Calculated properties

compound & space group & theory & colour parameter L* & colour parameter a* & CIELAB b* & CIE 1976 a,b chroma \\
\hline
Lu5Pt3 & P6_3/mcm & r2SCAN & 79 & 1 & 5 & 5 \\